Simulation summary

compound & symmetry & case & theory & remark & result \\
\hline
Re$_2$SbO$_6$ & C2/c & - & HSE06+SOC & - & undoped Seebeck coefficient (best conducting, 300 K) 0 μV/K; undoped Seebeck coefficient (second, 900 K) -12 μV/K \\
Sr$_2$Zn$_2$O$_2$TeS & P3m1 & - & HSE06+SOC & - & undoped carriers of each sign (600 K) 7.8e+13 per cm³ \\
Co$_2$RhSi$_2$ & P4/mbm & - & r2SCAN+SOC & - & orbital moments (spins along c, Co) 0.013 μB; orbital moments (spins along a, Co) 0.014 μB \\
WFe14Si & Cmmm & - & r2SCAN+SOC & - & orbital moments (spins along b, W) 0.030 μB; orbital moments (spins along c, W) 0.065 μB; orbital moments (spins along c, Si) -0.003 μB \\
La2Fe2C3 & C2/m & - & DFT-r2SCAN & The state that began with all its spins parallel has lost its moments, and lies 112 meV per spin above this order in r2SCAN, which is far less than parallel spins do in the model. So its spins don't follow the model, and none of these values can be relied on & Neel temperature 208 K \\
Rb3In3RhO8 & R-3m & - & r2SCAN shifted to the HSE06 gap & - & refractive index at long wavelengths 1.99; electronic permittivity 3.99; refractive index at 589 nm 2.03; birefringence at long wavelengths 0.187; birefringence at 589 nm 0.271; onset of direct absorption at 1 per μm 2.01 eV \\
a-SiN$_{1.333}$ & - & Ni-for-Si substitution (Ni$_\text{Si}$), ⟨…⟩ over sites & DFT-HSE06 & this method missed its lab check in oxides; a learned potential made the glass; only 2 of 6 sites gave a value & vertical level above valence band (charge 0 to -1) 2.54 eV; vertical level below conduction band (charge 0 to -1) 1.73 eV \\
Tl$_2$NiI$_2$Cl$_2$ & Fmmm & - & r2SCAN+U+rVV10 & - & electron density of states mass 13 m_e; effective density of conduction states at 300 K 1.1e+21 per cm³; distance to the next conduction band of its spin 0.39 eV; hole mass 0.53 m_e; hole density of states mass 0.82 m_e; effective density of valence states at 300 K 1.9e+19 per cm³ \\
FeZn & Pmma & - & r2SCAN+SOC & - & orbital moments (spins along b, Fe) 0.059 μB; orbital moments (spins along c, Fe) 0.051 μB \\
monoclinic GeP & C2/m & Se-for-P substitution (Se$_\text{P}$), site multiplicity 4, Wyckoff letter i, coordinates 0.04, 0, 0.33 & DFT-HSE06 & further charges may be stable & transition level above valence band (+1/-1) 0.85 eV; transition level below conduction band (+1/-1) 0.27 eV \\
mohite (Cu$_2$SnS$_3$) & - & - & DFT-r2SCAN & - & rms displacement along one axis at 298 K (Cu) 0.128 Å; rms displacement along one axis at 298 K (Sn) 0.096 Å; rms displacement along one axis at 298 K (S) 0.099 Å \\
orthorhombic BiTaO$_4$ & - & W-for-Ta substitution (W$_\text{Ta}$) & r2SCAN with HSE06 band edges & further charges may be stable & transition level above valence band (+1/0) 3.69 eV; transition level below conduction band (+1/0) 0.76 eV; transition level above valence band (0/-1) 3.74 eV; transition level below conduction band (0/-1) 0.71 eV \\